Task: estimate the TASK result for H_i near SiO2/4H-SiC on the polar (0001) and (0001̄) faces (model 3) (3.1 Å inside the a-SiO2 layer from interface 1, the (0001) Si face of 4H-SiC, 1 O bonding in the +1 charge state, 1 Si in the -1 charge state) (remark: one site in one model; a metastable level in HSE06; its rebonding leaves an atom further out short of a bond; the defect moves or rebonds away from this site; the same calculation in HSE06 missed its lab check).
Answer: 0/-1 CTL referenced to the 4H-SiC VBM 1.46 eV